Simulation summary

r2SCAN run on α-Si3N4 (P31c), +3% biaxial strain in the (11-20) plane finished: strain normal to the (11-20) plane = -1.816 %